Simulation summary

Q: What does r2SCAN give for Sc4FeIn (space group C2/c)?
A: The ρλ figure of merit along the worst transport axis is 31.9 ×10⁻¹⁶ Ω m² and the spin polarization of the current is -33 %.

Task: estimate the r2SCAN result for BaSrAgZn (space group Amm2).
Answer: ρλ figure of merit along the worst transport axis 39.0 ×10⁻¹⁶ Ω m²

Task: estimate the r2SCAN result for YMnRhSi2 (space group I-4m2).
Answer: ρλ figure of merit along the worst transport axis 33.3 ×10⁻¹⁶ Ω m²

Task: estimate the r2SCAN result for Zr2FeCo6 (space group C2/m).
Answer: ρλ figure of merit along the worst transport axis 19.2 ×10⁻¹⁶ Ω m² and spin polarization of the current 49 %

Task: estimate the r2SCAN result for Sr2Ga3Al (space group Fmmm).
Answer: ρλ figure of merit along the worst transport axis 38.5 ×10⁻¹⁶ Ω m²

Task: estimate the r2SCAN result for Sc2Pd2Si3 (space group Cmcm).
Answer: ρλ figure of merit along the worst transport axis 40.1 ×10⁻¹⁶ Ω m²

Task: estimate the r2SCAN result for Ba2Au6Sn3 (space group P-62m).
Answer: ρλ figure of merit along the worst transport axis 26.3 ×10⁻¹⁶ Ω m²

Task: estimate the r2SCAN result for La4Ag3In (space group R-3m).
Answer: ρλ figure of merit along the worst transport axis 19.8 ×10⁻¹⁶ Ω m²

Task: estimate the r2SCAN result for Mg3Ir (space group P63cm).
Answer: ρλ figure of merit along the worst transport axis 17.9 ×10⁻¹⁶ Ω m²

Task: estimate the r2SCAN result for Pt5AlSi (space group P4/mmm).
Answer: ρλ figure of merit along the worst transport axis 15.6 ×10⁻¹⁶ Ω m²

Q: What does r2SCAN give for HfPdGe (space group P-62m)?
A: The ρλ figure of merit along the worst transport axis is 73.4 ×10⁻¹⁶ Ω m².

Q: What does r2SCAN give for Ti2V2Ru (space group I4/mmm)?
A: The ρλ figure of merit along the worst transport axis is 30.7 ×10⁻¹⁶ Ω m².

Task: estimate the r2SCAN result for Ti2Co3In (space group P4/mmm).
Answer: ρλ figure of merit along the worst transport axis 103 ×10⁻¹⁶ Ω m² and spin polarization of the current 16 %

Task: estimate the r2SCAN+rVV10 result for Sc5HfSb6 (space group C2/m).
Answer: ρλ figure of merit along the worst transport axis 31.4 ×10⁻¹⁶ Ω m²

Task: estimate the r2SCAN result for Gd2Zn6Ge3 (space group P-62m).
Answer: ρλ figure of merit along the worst transport axis 68.5 ×10⁻¹⁶ Ω m²

Q: What does r2SCAN give for Mg4CoSn (space group Immm)?
A: The ρλ figure of merit along the worst transport axis is 49.4 ×10⁻¹⁶ Ω m² and the spin polarization of the current is 82 %.

Task: estimate the r2SCAN result for La2Rh3IrGa4 (space group P-4m2).
Answer: ρλ figure of merit along the worst transport axis 24.6 ×10⁻¹⁶ Ω m²

Q: What does r2SCAN give for CaPdGa (space group P-62m)?
A: The ρλ figure of merit along the worst transport axis is 13.7 ×10⁻¹⁶ Ω m².

Q: What does r2SCAN give for La2NiSnN (space group P21/m)?
A: The ρλ figure of merit along the worst transport axis is 162 ×10⁻¹⁶ Ω m².

Q: What does r2SCAN give for Co2FeGe (space group P4/mmm)?
A: The ρλ figure of merit along the worst transport axis is 15.0 ×10⁻¹⁶ Ω m² and the spin polarization of the current is 88 %.

Task: estimate the r2SCAN result for HfTi3C2 (space group P-3m1).
Answer: ρλ figure of merit along the worst transport axis 28.2 ×10⁻¹⁶ Ω m²

Q: What does r2SCAN give for Mg4In5 (space group I4/mmm)?
A: The ρλ figure of merit along the worst transport axis is 11.4 ×10⁻¹⁶ Ω m².

Q: What does r2SCAN give for Sc4PdZn2In (space group R-3m)?
A: The ρλ figure of merit along the worst transport axis is 16.6 ×10⁻¹⁶ Ω m².

Q: What does r2SCAN give for Mn3Al2Ge (space group Cmmm)?
A: The ρλ figure of merit along the worst transport axis is 23.0 ×10⁻¹⁶ Ω m².

Task: estimate the r2SCAN result for V2Pd8Zn (space group C2/m).
Answer: ρλ figure of merit along the worst transport axis 25.1 ×10⁻¹⁶ Ω m²

Task: estimate the r2SCAN result for Sc3CSb (space group Cmcm).
Answer: ρλ figure of merit along the worst transport axis 66.4 ×10⁻¹⁶ Ω m²

Q: What does r2SCAN give for Sc4Pt5Zn (space group P4/mmm)?
A: The ρλ figure of merit along the worst transport axis is 12.3 ×10⁻¹⁶ Ω m².

Q: What does r2SCAN give for Ca2CuSn6 (space group Amm2)?
A: The ρλ figure of merit along the worst transport axis is 70.6 ×10⁻¹⁶ Ω m².

Q: What does r2SCAN give for Sc5TaIr6 (space group Immm)?
A: The ρλ figure of merit along the worst transport axis is 54.9 ×10⁻¹⁶ Ω m².

Task: estimate the r2SCAN result for HfZr2Pd2Cu2As4 (space group Pm).
Answer: ρλ figure of merit along the worst transport axis 37.0 ×10⁻¹⁶ Ω m²

Q: What does r2SCAN give for VMoAl (space group Cmcm)?
A: The ρλ figure of merit along the worst transport axis is 18.2 ×10⁻¹⁶ Ω m².

Q: What does r2SCAN give for W2Rh9Ga (space group P4/mmm)?
A: The ρλ figure of merit along the worst transport axis is 16.2 ×10⁻¹⁶ Ω m².